First-principles data

- C₁₄H₁₄ClNO₆ (P-1, triclinic): HSE06 calculated energy band gap 3.80 eV
- silver tin phosphide (Ag₄SnP₁₀) (R3m, rhombohedral): HSE06 calculated energy band gap 0.00 eV